Simulation summary

Nb3SbS6 in P6_3/mcm, hexagonal by r2SCAN+rVV10 -> E_f -1.06 eV atom⁻¹
Fe6In7GaO21 in P6_3/m, hexagonal by r2SCAN+U -> E_f -1.85 eV atom⁻¹